First-principles data

When La3Se4 on 3C-SiC(001) is calculated with r²SCAN, the interfacial energy per unit area (γ_int) is 2.36 J/m2.